DFT results

According to r²SCAN, an O atom (bonded to 1 In and 2 Ga; 3.43 Å from the defect) at an O vacancy with one H 2.6 Å away (charge -1; as H on metal; the missing O was bonded to 1 In and 2 Ga; the metals nearest to the vacant site are Ga at 1.4 Å, In at 1.9 Å, Ga at 2.1 Å, Zn at 3.1 Å and Ga at 3.4 Å) in amorphous phase of In-Ga-Zn-O with 1:4:1 cation stoichiometry (remark: not checked against measurements; a learned potential made the glass; metals trap two of the electrons, and in HSE06 such forms are almost never as stable as charge +1; without the cell's charged background, about 0.2 eV higher per unit of positive charge; with the core hole its sign may differ) has an initial-state O 1s core-level shift (CLS) from the mean O binding energy in the defect-free film of -0.38 eV and a change in the atom's initial-state O 1s binding energy on introducing the defect of -0.24 eV.
At the r²SCAN level, an O atom (bonded to 1 In, 1 Ga and 1 Zn; to 1 In, 1 Ga and 2 Zn without the defect; 2.30 Å from the defect) at an O vacancy (charge +2; the missing O was bonded to 2 In and 1 Ga; nearest metals In at 2.1 Å, In at 2.4 Å, Ga at 2.8 Å, Ga at 3.1 Å and Zn at 3.3 Å) in amorphous phase of In-Ga-Zn-O with 2:3:1 cation stoichiometry (remark: not checked against measurements; a learned potential made the glass; includes a lasting rearrangement of the glass; without the cell's charged background, about 0.2 eV higher per unit of positive charge; with the core hole its sign may differ) shows an initial-state O 1s core-level shift (CLS) from the mean O binding energy in the defect-free film of 0.11 eV and a change in the atom's initial-state O 1s binding energy on introducing the defect of -0.50 eV.
According to r²SCAN, an O atom (bonded to 2 Ga and 1 Zn; 3.60 Å from the defect) at an O vacancy with one H 2.2 Å away (charge -1; as H on metal; the missing O was bonded to 2 Ga and 2 Zn; the metals nearest to the vacant site are Ga at 1.4 Å, Ga at 1.6 Å, Zn at 2.1 Å, Zn at 2.6 Å and Zn at 2.7 Å) in Ga-Zn-O in the amorphous phase (Ga:Zn at. ratio 1:1) (remark: not checked against measurements; a learned potential made the glass; metals trap two of the electrons; without the cell's charged background, about 0.2 eV higher per unit of positive charge; with the core hole its sign may differ) has an initial-state O 1s core-level shift (CLS) from the mean O binding energy in the defect-free film of -0.28 eV and a change in the atom's initial-state O 1s binding energy on introducing the defect of 0.22 eV.
At the r²SCAN level, an O atom (bonded to 2 In and 2 Zn; 3.61 Å from the defect) at an O vacancy with one H 2.0 Å away (charge -1; as H on metal; the missing O was bonded to 1 In and 3 Zn; the metals nearest to the vacant site are In at 1.6 Å, Zn at 1.9 Å, Zn at 2.1 Å, Zn at 2.6 Å and Zn at 3.3 Å) in amorphous In-Zn oxide (In:Zn = 1:1) (remark: not checked against measurements; a learned potential made the glass; it may ionize in a larger cell; metals trap two of the electrons, and in HSE06 such forms are almost never as stable as charge +1; without the cell's charged background, about 0.2 eV higher per unit of positive charge; with the core hole its sign may differ) shows an initial-state O 1s core-level shift (CLS) from the mean O binding energy in the defect-free film of 0.21 eV and a change in the atom's initial-state O 1s binding energy on introducing the defect of -0.01 eV.
According to r²SCAN, an O atom (bonded to 1 In and 2 Ga; 2.59 Å from the defect) at an O vacancy with one H 3.9 Å away (charge -1; as H on metal; the missing O was bonded to 2 Ga and 1 Zn; the metals nearest to the vacant site are Ga at 1.3 Å, Ga at 2.1 Å, In at 2.1 Å, Ga at 3.3 Å and Ga at 3.4 Å) in amorphous phase of In-Ga-Zn-O with 1:2:1 cation stoichiometry (remark: not checked against measurements; a learned potential made the glass; metals trap two of the electrons, and in HSE06 such forms are almost never as stable as charge +1; without the cell's charged background, about 0.2 eV higher per unit of positive charge; with the core hole its sign may differ) has an initial-state O 1s core-level shift (CLS) from the mean O binding energy in the defect-free film of -0.02 eV and a change in the atom's initial-state O 1s binding energy on introducing the defect of 0.07 eV.
At the r²SCAN level, an O atom (bonded to 2 In and 2 Zn; 3.58 Å from the defect) at an O vacancy with one H 2.2 Å away (charge -1; as H on metal; the missing O was bonded to 1 Ga and 2 Zn; the metals nearest to the vacant site are In at 1.6 Å, In at 1.8 Å, Ga at 2.5 Å, Zn at 2.6 Å and Zn at 3.2 Å) in amorphous phase of In-Ga-Zn-O with 2:1:3 cation stoichiometry (remark: not checked against measurements; a learned potential made the glass; the structure isn't a minimum in HSE06; metals trap two of the electrons, and in HSE06 such forms are almost never as stable as charge +1; includes a lasting rearrangement of the glass; without the cell's charged background, about 0.2 eV higher per unit of positive charge; with the core hole its sign may differ) shows an initial-state O 1s core-level shift (CLS) from the mean O binding energy in the defect-free film of 0.23 eV and a change in the atom's initial-state O 1s binding energy on introducing the defect of -0.39 eV.
According to r²SCAN, an O atom (of a hydroxyl; neighbours Ga at 1.82 Å (which has 4 O), Ga at 1.85 Å (4 O); H at 1.089 Å; 1.09 Å from the defect) at an O vacancy with two H 2.7 and 4.2 Å away (charge +2; as one H on metal and a hydroxyl; the missing O was bonded to 3 Ga; the metals nearest to the vacant site are Ga at 2.0 Å, Ga at 2.1 Å, Ga at 2.4 Å, Ga at 2.8 Å and Ga at 3.4 Å) in Ga-Zn-O in the amorphous phase (Ga:Zn at. ratio 5:1) (remark: not checked against measurements; a learned potential made the glass; without the cell's charged background, about 0.2 eV higher per unit of positive charge; with the core hole its sign may differ) has an initial-state O 1s core-level shift (CLS) from the mean O binding energy in the defect-free film of 0.48 eV and a change in the atom's initial-state O 1s binding energy on introducing the defect of 0.62 eV.
According to r²SCAN, an O atom (bonded to 4 Zn; 2.90 Å from the defect) at an O vacancy with one H 2.6 Å away (charge -1; as H on metal; the missing O was bonded to 4 Zn; the metals nearest to the vacant site are Zn at 1.5 Å, Zn at 1.6 Å, Zn at 1.8 Å, Zn at 2.1 Å and Zn at 3.5 Å) in Ga-Zn-O in the amorphous phase (Ga:Zn at. ratio 1:2) (remark: not checked against measurements; a learned potential made the glass; metals trap two of the electrons, and in HSE06 such forms are almost never as stable as charge +1; without the cell's charged background, about 0.2 eV higher per unit of positive charge; with the core hole its sign may differ) has an initial-state O 1s core-level shift (CLS) from the mean O binding energy in the defect-free film of -0.57 eV and a change in the atom's initial-state O 1s binding energy on introducing the defect of -0.16 eV.
According to r²SCAN, an O atom (bonded to 3 In; 1.88 Å from the defect) at interstitial H (charge -1; as a hydroxyl; nearest metals In at 2.5 Å, In at 2.6 Å, In at 2.8 Å, In at 2.9 Å and In at 3.0 Å) in In$_2$O$_3$ in the amorphous state (remark: not checked against measurements; a learned potential made the glass; it may ionize in a larger cell; metals trap two of the electrons, and in HSE06 such forms are almost never as stable as charge +1; includes a lasting rearrangement of the glass; without the cell's charged background, about 0.2 eV higher per unit of positive charge; with the core hole its sign may differ) has an initial-state O 1s core-level shift (CLS) from the mean O binding energy in the defect-free film of -0.14 eV and a change in the atom's initial-state O 1s binding energy on introducing the defect of 0.29 eV.
According to r²SCAN, an O atom (bonded to 2 Ga and 1 Zn; 2.71 Å from the defect) at interstitial H (charge +1; as a hydroxyl; nearest metals Ga at 2.3 Å, Ga at 2.4 Å, Ga at 2.6 Å, Ga at 3.3 Å and Ga at 3.3 Å) in Ga-Zn-O in the amorphous phase (Ga:Zn at. ratio 2:1) (remark: not checked against measurements; a learned potential made the glass; without the cell's charged background, about 0.2 eV higher per unit of positive charge; with the core hole its sign may differ) has an initial-state O 1s core-level shift (CLS) from the mean O binding energy in the defect-free film of 0.30 eV and a change in the atom's initial-state O 1s binding energy on introducing the defect of 0.03 eV.
According to r²SCAN, an O atom (bonded to 2 In and 2 Ga; 3.56 Å from the defect) at an O vacancy (charge +2; the missing O was bonded to 1 In, 1 Ga and 1 Zn; nearest metals In at 2.1 Å, Ga at 2.4 Å, Zn at 2.7 Å, Ga at 3.6 Å and Ga at 3.7 Å) in a-InGaZnO$_4$ obtained at a quenching rate of 3 K ps⁻¹ (remark: not checked against measurements; a learned potential made the glass; includes a lasting rearrangement of the glass; without the cell's charged background, about 0.2 eV higher per unit of positive charge; with the core hole its sign may differ) has an initial-state O 1s core-level shift (CLS) from the mean O binding energy in the defect-free film of 0.56 eV and a change in the atom's initial-state O 1s binding energy on introducing the defect of 0.13 eV.
According to r²SCAN, an O atom (bonded to 2 In and 2 Zn; to 2 In, 1 Ga and 1 Zn without the defect; 3.93 Å from the defect) at an O vacancy with one H 2.1 Å away (charge -1; as H on metal; the missing O was bonded to 3 In and 1 Zn; the metals nearest to the vacant site are Zn at 1.7 Å, In at 1.7 Å, In at 2.1 Å, In at 2.6 Å and Zn at 3.6 Å) in amorphous phase of In-Ga-Zn-O with 2:1:2 cation stoichiometry (remark: not checked against measurements; a learned potential made the glass; it may ionize in a larger cell; metals trap two of the electrons, and in HSE06 such forms are almost never as stable as charge +1; without the cell's charged background, about 0.2 eV higher per unit of positive charge; with the core hole its sign may differ) has an initial-state O 1s core-level shift (CLS) from the mean O binding energy in the defect-free film of -0.60 eV and a change in the atom's initial-state O 1s binding energy on introducing the defect of -0.36 eV.
At the r²SCAN level, an O atom (bonded to 3 Ga; 2.88 Å from the defect) at interstitial H (charge -1; as a hydroxyl; nearest metals Ga at 2.3 Å, Ga at 2.4 Å, Ga at 2.6 Å, Ga at 3.0 Å and In at 3.3 Å) in In-Ga-O in the amorphous phase (In:Ga at. ratio 1:2) (remark: not checked against measurements; a learned potential made the glass; metals trap two of the electrons, and in HSE06 such forms are almost never as stable as charge +1; without the cell's charged background, about 0.2 eV higher per unit of positive charge; with the core hole its sign may differ) shows an initial-state O 1s core-level shift (CLS) from the mean O binding energy in the defect-free film of 0.39 eV and a change in the atom's initial-state O 1s binding energy on introducing the defect of 0.63 eV.
According to r²SCAN, an O atom (bonded to 1 In and 2 Ga; 3.10 Å from the defect) at interstitial H (charge +1; as a hydroxyl; nearest metals Ga at 2.4 Å, In at 2.6 Å, Ga at 2.7 Å, Ga at 2.9 Å and Ga at 3.0 Å) in In-Ga-O in the amorphous phase (In:Ga at. ratio 1:5) (remark: not checked against measurements; a learned potential made the glass; without the cell's charged background, about 0.2 eV higher per unit of positive charge; with the core hole its sign may differ) has an initial-state O 1s core-level shift (CLS) from the mean O binding energy in the defect-free film of -0.33 eV and a change in the atom's initial-state O 1s binding energy on introducing the defect of -0.01 eV.
According to r²SCAN, an O atom (bonded to 2 In and 1 Ga; 3.44 Å from the defect) at interstitial H (charge -1; as H on metal; nearest metals In at 1.9 Å, In at 1.9 Å, Ga at 2.3 Å, In at 3.2 Å and Ga at 3.3 Å) in In-Ga-O in the amorphous phase (In:Ga at. ratio 2:1) (remark: not checked against measurements; a learned potential made the glass; usually not the lowest form at this charge; without the cell's charged background, about 0.2 eV higher per unit of positive charge; with the core hole its sign may differ) has an initial-state O 1s core-level shift (CLS) from the mean O binding energy in the defect-free film of 0.09 eV and a change in the atom's initial-state O 1s binding energy on introducing the defect of 0.08 eV.
At the r²SCAN level, an O atom (bonded to 3 Ga; 3.11 Å from the defect) at an O vacancy (charge +2; the missing O was bonded to 4 Ga; nearest metals Ga at 2.0 Å, Ga at 2.1 Å, Ga at 2.5 Å, Ga at 2.7 Å and Ga at 3.1 Å) in amorphous Ga2O3 (remark: not checked against measurements; a learned potential made the glass; without the cell's charged background, about 0.2 eV higher per unit of positive charge; with the core hole its sign may differ) shows an initial-state O 1s core-level shift (CLS) from the mean O binding energy in the defect-free film of -0.15 eV and a change in the atom's initial-state O 1s binding energy on introducing the defect of 0.19 eV.